Simulation summary

## KZn4P3 [P4/mmm]
the study of doping limits (r2SCAN, against HSE06's band edges) results
p-type doping limit above the VBM: -0.23 eV
n-type Fermi-level pinning position below the conduction band edge: -0.04 eV

## tetragonal TiNaBO₄ [I4̄]
the study of doping limits (r2SCAN, against HSE06's band edges) results
p-type doping limit above the VBM: 2.20 eV

## CaTeO4 [Pbcn]
the study of doping limits (r2SCAN+rVV10, against HSE06's band edges) results
p-type doping limit above the VBM: 1.63 eV

## tetragonal SnAl₂Te [P4̄m2]
the study of doping limits (r2SCAN+rVV10, against HSE06's band edges) results
p-type doping limit above the VBM: 0.12 eV
n-type Fermi-level pinning position below the conduction band edge: -0.03 eV

## orthorhombic Ag₂GeTe₂Se [Cmc2₁]
the study of doping limits (r2SCAN, against HSE06's band edges) results
p-type doping limit above the VBM: -0.03 eV

## monoclinic Cu₂GeTeS₂ [Cc]
the study of doping limits (r2SCAN, against HSE06's band edges) results
p-type doping limit above the VBM: -0.46 eV
n-type Fermi-level pinning position below the conduction band edge: 0.43 eV

## orthorhombic Sn₂CaO₃ [Pcca]
the study of doping limits (r2SCAN+rVV10, against HSE06's band edges) results
p-type doping limit above the VBM: 0.28 eV
n-type Fermi-level pinning position below the conduction band edge: 0.01 eV

## tetragonal Ho₂Ge₂O₇
the study of doping limits (r2SCAN, against HSE06's band edges) results
p-type doping limit above the VBM: 1.89 eV
n-type Fermi-level pinning position below the conduction band edge: 0.93 eV

## vigezzite (Nb₂CaO₆)
the study of doping limits (r2SCAN, against HSE06's band edges) results
p-type doping limit above the VBM: 2.08 eV
n-type Fermi-level pinning position below the conduction band edge: -0.03 eV

## orthorhombic K₂Te₃ [Cmc2₁]
the study of doping limits (r2SCAN+rVV10, against HSE06's band edges) results
p-type doping limit above the VBM: -0.04 eV

## AgZnGaTe3 [I-42d]
the study of doping limits (r2SCAN+rVV10, against HSE06's band edges) results
p-type doping limit above the VBM: 0.13 eV
n-type Fermi-level pinning position below the conduction band edge: 0.621 eV

## Ca3SnSe4 [R-3m]
the study of doping limits (r2SCAN+rVV10, against HSE06's band edges) results
p-type doping limit above the VBM: -0.44 eV
n-type Fermi-level pinning position below the conduction band edge: 1.06 eV

## rhombohedral InLa₃O₆ [R3̄]
the study of doping limits (r2SCAN, against HSE06's band edges) results
p-type doping limit above the VBM: 1.03 eV
n-type Fermi-level pinning position below the conduction band edge: 0.93 eV

## tetragonal SnGa₄Sb₂Te [I4̄]
the study of doping limits (r2SCAN+rVV10, against HSE06's band edges) results
p-type doping limit above the VBM: 0.09 eV
n-type Fermi-level pinning position below the conduction band edge: 0.49 eV

## CaMgZnP2 [P3m1]
the study of doping limits (r2SCAN, against HSE06's band edges) results
p-type doping limit above the VBM: -0.29 eV
n-type Fermi-level pinning position below the conduction band edge: 0.25 eV

## monoclinic Al₂Te₂Se [Cc]
the study of doping limits (r2SCAN+rVV10, against HSE06's band edges) results
p-type doping limit above the VBM: 0.38 eV

## orthorhombic Sc₂CaO₄ [Pnma]
the study of doping limits (r2SCAN, against HSE06's band edges) results
p-type doping limit above the VBM: 0.65 eV
n-type Fermi-level pinning position below the conduction band edge: -0.02 eV

## witherite (BaCO₃) [Pnma]
the study of doping limits (r2SCAN, against HSE06's band edges) results
p-type doping limit above the VBM: 0.26 eV

## trigonal Al₂CS [P3̄m1]
the study of doping limits (r2SCAN+rVV10, against HSE06's band edges) results
p-type doping limit above the VBM: 0.62 eV
n-type Fermi-level pinning position below the conduction band edge: 0.32 eV
higher of the two doping limits, each measured into the gap from its band edge: 0.62 eV

## tetragonal Cd₅Te₄Se [I4̄]
the study of doping limits (r2SCAN+rVV10, against HSE06's band edges) results
p-type doping limit above the VBM: -0.17 eV
n-type Fermi-level pinning position below the conduction band edge: -0.40 eV
lower of the n-type and p-type doping limits: -0.40 eV

## monoclinic C₆H₄SBr₂ [P2₁/c]
the study of doping limits (r2SCAN+rVV10, against HSE06's band edges) results
p-type doping limit above the VBM: -0.20 eV
n-type Fermi-level pinning position below the conduction band edge: 2.40 eV

## Zr3WN6 [R3]
the study of doping limits (r2SCAN, against HSE06's band edges) results
p-type doping limit above the VBM: 1.48 eV
n-type Fermi-level pinning position below the conduction band edge: 1.02 eV
higher of the two doping limits, each measured into the gap from its band edge: 1.48 eV

## tetragonal AlSi₂P [I4̄2d]
the study of doping limits (r2SCAN, against HSE06's band edges) results
p-type doping limit above the VBM: 0.66 eV
n-type Fermi-level pinning position below the conduction band edge: 0.217 eV

## orthorhombic Sb₂Se₃ [Pnma]
the study of doping limits (r2SCAN+rVV10, against HSE06's band edges) results
p-type doping limit above the VBM: 0.09 eV
n-type Fermi-level pinning position below the conduction band edge: 0.33 eV

## tetragonal SnTiO₄ [P4̄2₁m]
the study of doping limits (r2SCAN, against HSE06's band edges) results
p-type doping limit above the VBM: 1.34 eV
n-type Fermi-level pinning position below the conduction band edge: -0.12 eV
lower of the n-type and p-type doping limits: -0.12 eV

## SrGeTeO6 [P312]
the study of doping limits (r2SCAN, against HSE06's band edges) results
p-type doping limit above the VBM: 1.89 eV

## tetragonal Zn₄TeSe₃ [I4̄2m]
the study of doping limits (r2SCAN+rVV10, against HSE06's band edges) results
p-type doping limit above the VBM: -0.34 eV
n-type Fermi-level pinning position below the conduction band edge: 0.02 eV

## tetragonal ZnMg₃S₄ [I4̄2m]
the study of doping limits (r2SCAN, against HSE06's band edges) results
p-type doping limit above the VBM: 0.38 eV
n-type Fermi-level pinning position below the conduction band edge: 0.12 eV

## rhombohedral Mg₄TeSe₃ [R3̄m]
the study of doping limits (r2SCAN+rVV10, against HSE06's band edges) results
p-type doping limit above the VBM: -0.46 eV
n-type Fermi-level pinning position below the conduction band edge: -0.45 eV

## orthorhombic La₃AsN₂ [Pmmn]
the study of doping limits (r2SCAN, against HSE06's band edges) results
p-type doping limit above the VBM: 0.09 eV

## tetragonal Ag₂SrSiS₄ [I4̄2m]
the study of doping limits (r2SCAN+rVV10, against HSE06's band edges) results
p-type doping limit above the VBM: -0.99 eV
n-type Fermi-level pinning position below the conduction band edge: 1.385 eV

## rhombohedral BiSc₃B₄O₁₂ [R32]
the study of doping limits (r2SCAN, against HSE06's band edges) results
p-type doping limit above the VBM: 1.00 eV